DFT results

When tetragonal TiCo₅Al₄ (101) (P4/mmm, No. 123) (11.2 Å thick film) is calculated with DFT (PBEsol) (remark: doubtful: the cells may be in different spin or electronic states, so their differences needn't come from the stated change), the net magnetic moment μ is 0.11 Bohr magnetons per atom.
When monoclinic Mg₆Si₂SO (C2/m, No. 12) is calculated with hybrid DFT (HSE06) (remark: doubtful: it includes the strain energy of another functional's geometry), the heat of formation is -0.73 eV/atom.
We ran DFT (PBEsol) on Au at the Ag position (next to 3 Ga and 6 Sc) in trigonal ScAgGa (P31m, No. 157) (1 out of 9) and found that its energy of substitution is -1.09 eV.
We ran DFT (PBEsol) on the (110) surface of VRu2Ga (Fm-3m) (6.3 Å film) and found that its E_surf is 2.66 J/m².